Computed values

Compound & Space group & Method & Electrons per atom (filled shells, Pt 5d) & Band centre from the Fermi level (filled shells, Pt 5d) [eV] & Electrons per atom (filled shells, Cr 3d) & Band centre from the Fermi level (filled shells, Cr 3d) [eV] & Electrons per atom (filled shells, Te 5s) & Band centre from the Fermi level (filled shells, Te 5s) [eV] \\
\hline
PtCrTe$_{4}$ & P2/m & r2SCAN+rVV10 & 8.9 & -3.89 & 4.9 & -1.97 & 1.9 & -11.34 \\